Computed values

When an arsenic vacancy complexed with a gallium vacancy in zinc-blende gallium arsenide (charge -1, spin 1/2, about Cs symmetry, nucleus: As with 4 Ga at 2.45 to 2.47 Å, 2.47 Å from the atom with the most spin) is calculated with PBEsol on HSE06 geometries (remark: this charge is never the stable one; the isotropic part lacks core polarization; in a test radical the isotropic part was over 25% off the all-electron value), the isotropic ⁷⁵As hyperfine coupling a is 45.4 MHz and the axial ⁷⁵As hyperfine coupling b (A∥ = a + 2b) is 15.4 MHz.
When Mn_2 cluster on graphene (most stable cluster geometry obtained, surface reaction not included) is calculated with DFT (PBEsol) (remark: the same calculation in r2SCAN+rVV10 missed its lab check), the binding energy per atom against isolated adatoms (positive if bound) is 0.68 eV, the energy to detach one atom as an isolated adatom is 1.36 eV and the binding energy per atom against free atoms (positive if bound) is 1.16 eV.
We ran scalar-relativistic PBE0 on an isolated neutral F–Tl atom pair (energies in the center-of-mass system, collision at zero impact parameter, lowest state found) (remark: not checked against measurements) and found that its distance of closest approach (at 300 eV) is 0.739 Å, its distance of closest approach (at 1000 eV) is 0.520 Å and its distance of closest approach (at 3000 eV) is 0.3527 Å.
We ran ωB97M-V/SMD//B3LYP-D4 with no outer waters on aqueous [In(C10H12N2O8)(OH)]²⁻ (distorted capped trigonal prismatic, singlet, ligand bound by 2 amine N and 4 carboxyl O; ligand, in any protonation state: ethylenediaminetetraacetate) and found that its intrinsic atomic orbital charge on In is 1.39 e, its intrinsic atomic orbital charge on the ethylenediaminetetraacetate ligand is -2.73 e, its intrinsic atomic orbital charge on the hydroxide ligand is -0.66 e and its intrinsic atomic orbital charge on the most positive H is 0.364 e.
We ran r2SCAN+rVV10 on a surface Mo atom (bonded to 10 Mo, and to N of the adsorbate; 0.1 Å above the adsorbate-free surface's top heavy atom; one of 2 alike) beside intact adsorbed NH2 on clean Mo(110) surface (adsorption density 0.89 nm⁻²) and found that its shortest bond length Mo-Mo is 2.69 Å, its longest bond length Mo-Mo is 3.18 Å and its bond length Mo-N (to the adsorbate) is 2.17 Å.
When Nd-doped, O-deficient tetragonal HfO2 (P42/nmc) with Nd on 6.25% of cation sites and compensating vacancies on 1.56% of O sites (lattice-matched to the polar phase's (111) plane under -2% biaxial strain, own minimum-energy orientation, cation disorder from a single Hf30Nd2O63 SQS) is calculated with r2SCAN+rVV10 (remark: the tetragonal cell is distorted, and is tetragonal only on average), the effective coordination number of Nd is 7.7, the mean bond length of Nd is 2.398 Å, the effective coordination number of Hf is 6.7, the mean bond length of Hf is 2.131 Å, the effective coordination number of O is 3.4 and the mean bond length of O is 2.139 Å.
We ran HSE06 on r2SCAN geometries on an O atom (bonded to 1 In, 1 Ga and 2 Zn; 3.74 Å from the defect) at interstitial H (charge -1; as a hydroxyl; nearest metals Ga at 2.4 Å, In at 2.4 Å, Zn at 2.5 Å, Zn at 2.7 Å and In at 3.1 Å) in a-InGaZnO (In:Ga:Zn = 2:2:1) (remark: such values missed their lab check; a learned potential made the glass; metals trap two of the electrons, and in HSE06 such forms are almost never as stable as charge +1; includes a lasting rearrangement of the glass) and found that its quadrupole coupling C_Q of ¹⁷O is -3.65 MHz.
When near-interface regular Al–O bond, a-Al2O3 on a-InGaZn4O7 (1.3 Å into the amorphous Al2O3 from interface 2, total charge 0, reaction: Al-O + H2 → Al-H + H-O) is calculated with r2SCAN+rVV10 (remark: one path at one site in one model; more than one step, with one saddle converged; not checked against measurements), the forward barrier is 2.51 eV and the reverse barrier is 0.48 eV.
We ran optB88-vdW//rev-vdW-DF2 on Rh(C2H4)2(acac) adsorbed on Rh(211) precovered with 11.2 B per nm² (1.78 nm² cell, acac: acetylacetonate) (remark: the same calculation in rev-vdW-DF2 missed its lab check on clean surfaces) and found that its adsorption energy (negative if bound) is -2.81 eV.
We ran PBEsol ΔSCF on r2SCAN+rVV10 geometries on an N atom (in C6H18HfN3; bonded to 2 C and Hf, and to Ir of the surface; one of 2 alike) of the adsorbed product of the step Hf(NMe2)4 → Hf(NMe2)3* + NMe2* on clean Ir(111) surface (adsorption density 0.98 nm⁻²) (remark: not checked against measurements; the product may have lower forms) and found that its core-level N 1s binding-energy shift (relative to N bonded to 2 C and Hf in gaseous Hf(NMe2)4, after adding the adsorbate-free surface's work function) is 1.28 eV.
When an O atom (bonded to H and C, and to Ru of the surface; donating an H bond to O) of intact adsorbed hexafluoroacetylacetone (enol) on bare Ru(0001) (coverage 0.99 per nm²) is calculated with RPBE ΔSCF on r2SCAN+rVV10 geometries (remark: not checked against measurements), the core-level O 1s binding-energy shift (relative to O bonded to H and C in gaseous Hhfac, after adding the adsorbate-free surface's work function) is -3.02 eV.
We ran DD-PBE0 on HSE06 geometries on interstitial hydrogen in diamond cubic silicon (No. 227) (charge 0, spin 1/2, about D3d symmetry, nucleus: Si with 4 Si at 2.36 Å, 6.68 Å from the atom with the most spin, mean of 6 alike) (remark: this charge is never the stable one; probably depends on the cell's size; rough, as it's sensitive to the k-mesh; the isotropic part lacks core polarization) and found that its isotropic ²⁹Si hyperfine coupling a is -8.05 MHz and its axial ²⁹Si hyperfine coupling b (A∥ = a + 2b) is -0.02 MHz.
We ran r2SCAN+rVV10 on the band of the twist of NH2 bonded to two Si (mixed with the Mo-N stretch of N bonded to Mo and Si; one mode per cell) at the reacting site before the step N-MoF5* + N2H4 → N-MoF4(NHNH2)* + HF (earlier: MoF6 binds at N-H and loses F as HF; one surface proton had also moved) on β-phase Si3N4 (0001) surface with areal densities of 6.0 NH2/nm² and 6.0 NH/nm² (cell area 1.5 nm²) and found that its share of the named motion in the band is 59 %.
When Mg/Si co-substituted wurtzite GaN with cation-site fractions of 4.17% Mg and 4.17% Si (σ = 0, single SQS configuration, Ga44Mg2Si2N48) is calculated with r2SCAN meta-GGA (remark: not checked against measurements), the lattice constant a is 3.179 Å and the lattice constant c is 5.175 Å.
When bis(ethylcyclopentadienyl)ruthenium adsorbed on a full inhibitor layer of pivalic acid (bound by tBuCOOH + OH* → C5H9O2* + H2O; 0.7 per nm²) on methylated amorphous SiO2 with 2.8 Si-CH3/nm² and 1.4 OH/nm² (model of SiOCH) (1.45 nm² supercell) is calculated with r2SCAN+rVV10 (remark: one patch of a glass that a learned potential made; the slab may have a lower form), the shortest distance from the molecule's H to the surface's O is 2.49 Å, the height of the precursor's Ru above the undisturbed layer's top heavy atom is 0.3 Å and the net Bader charge of the adsorbed molecule is 0.01 e.
We ran DD-RSH-CAM on carbon-site tin in boron carbide (No. 8) (2a site, CN = 6 (B), d_avg = 1.74 Å) and found that its transition level above valence band (+1/0) is 0.24 eV, its transition level below conduction band (+1/0) is 3.77 eV, its transition level above valence band (0/-2) is 3.62 eV and its transition level below conduction band (0/-2) is 0.39 eV.
We ran r2SCAN+rVV10//rev-vdW-DF2 on CH2C(O)CH2O adsorbed on Cu(111) (remark: the same calculation in rev-vdW-DF2 missed its lab check) and found that its formation energy (against CH4(g), H2O(g) and H2(g)) is 3.98 eV.
When an O atom (bonded to 1 In, 1 Ga and 2 Zn; 3.50 Å from the defect) at an O vacancy holding one H (charge -1; as H on metal; the missing O was bonded to 1 Ga and 3 Zn; nearest metals Ga at 1.6 Å, Zn at 1.6 Å, Ga at 2.0 Å, Ga at 3.2 Å and Ga at 3.3 Å) in a-InGaZnO (In:Ga:Zn = 1:3:2) is calculated with HSE06 on r2SCAN geometries (remark: such values missed their lab check; a learned potential made the glass; it may ionize in a larger cell; metals trap two of the electrons, and in HSE06 such forms are almost never as stable as charge +1), the quadrupole coupling C_Q of ¹⁷O is -1.36 MHz.
We ran DFT (PBEsol) on monoclinic (P21/c) ZrO2 with Ce on 6.25% of the cation sites (clamped to the polar phase's (111) plane at +1% biaxial strain, in its own lowest orientation, one quasi-random Zr30Ce2O64 cell) (remark: not checked against measurements) and found that its shortest edge of the pseudocubic cell is 4.968 Å, its middle edge of the pseudocubic cell is 5.110 Å and its longest edge of the pseudocubic cell is 5.332 Å.
We ran r2SCAN+rVV10 on vacancy-compensated ZB Ga0.75Sc0.25N (2.08% of cation sites and 2.08% of N sites vacant) (σ = 0, single SQS configuration, Ga35Sc12N47) and found that its volume per cation site is 24.31 Å³.
We ran DD-RSH-CAM on Se on O's site in monoclinic ZrO2 (P21/c) (on the 4e site with 3 Zr + 1 O neighbours at a mean 2.21 Å) (remark: an unsure finite-size correction) and found that its transition level above valence band (+6/+4) is 1.72 eV and its transition level below conduction band (+6/+4) is 4.57 eV.
We ran optB88-vdW//rev-vdW-DF2 on the reaction Ta((CH3)3CN)(N(CH3)2)3* → Ta((CH3)3CN)(N(CH3)2)2* + N(CH3)2* on Si-terminated TaSi2(10-12) (remark: this method puts whole depositions too far uphill) and found that its reaction energy (each species adsorbed separately) is -1.40 eV.
When the reaction Si2H6(g) → Si2H5* + H* (dissociative adsorption) at two bonded surface atoms (bare Ge and bare Ge) on otherwise H-covered Si(110) (1.25 nm² cell) is calculated with transition-state theory on HSE06-D3(BJ)//r2SCAN+rVV10 (remark: r2SCAN+rVV10 missed its lab check on barriers), the log10 of the rate constant of crossing the barrier in s⁻¹ (from the adsorbed state, 800 °C) is 8.9 and the log10 of the rate constant of crossing the barrier in s⁻¹ (from the adsorbed state, 1000 °C) is 9.4.
We ran transition-state theory on optB88-vdW//r2SCAN+rVV10 on isopropanol adsorbed on amorphous HfO2 surface with an OH density of 6.7 nm⁻² (in-plane cell area 1.19 nm², pressure of the gas 10 Pa) (remark: not checked against measurements; one patch of a glass that a learned potential made) and found that its log10 of the equilibrium fractional coverage by the intact molecule, ignoring reactions (250 °C) is -1.8.